α-cristobalite SiO2(101) with 4.9 single silanols per nm², reaction O-H* + BCl3 + MeNH2 → O-BCl2* + MeNH2·HCl (first ligand exchange), 1.63 nm² cell by HSE06-D3(BJ)//r2SCAN+rVV10 (remark: not checked against measurements) => E_coads of both molecules prior to reaction, negative for binding -2.34 eV, reaction energy from separated reactants to separated products -1.24 eV, reaction energy from isolated reactants to adsorbed products (before desorption) -2.63 eV, desorption energy of the gas-phase product 1.39 eV